Computed values

Task: estimate the r²SCAN result for the (21-30) facet of CaPd2Cu3 [P6/mmm].
Answer: work function 3.68 eV

Task: estimate the r²SCAN result for the (113) surface of Pt5GaP [P4/mmm].
Answer: work function 5.39 eV

Task: estimate the r²SCAN result for the (0001) facet of Mn3Nb6O11 [P-3m1].
Answer: work function 3.93 eV

Task: estimate the r²SCAN result for the (11-20) facet of Ti3Ru4Si [R-3m].
Answer: work function 4.50 eV

Task: estimate the r²SCAN result for the (11-20) surface of BaSi2 [P6/mmm].
Answer: work function 2.93 eV

Task: estimate the r²SCAN result for the (211) facet of B2 ZrRh.
Answer: work function 3.63 eV

Q: What does r²SCAN give for the (100) facet of Nd2ScSi2 [P4/mbm]?
A: The work function is 3.36 eV.

Q: What does r²SCAN give for the (111) facet of Au2CdSn [P2_1/m]?
A: The work function is 4.32 eV.

Q: What does r²SCAN give for the (103) surface of TbRh2Ge2 [I4/mmm]?
A: The work function is 4.34 eV.

Q: What does r2SCAN+rVV10 give for the (100) surface of TiNiSi-type LaPtSn [Pnma]?
A: The work function is 2.51 eV.

Q: What does r²SCAN give for the (01-12) facet of V2C (divanadium carbide) [P-3m1]?
A: The work function is 3.99 eV.

Q: What does r²SCAN give for the (111) facet of LiB6 (lithium hexaboride) [Pm-3m]?
A: The work function is 5.60 eV.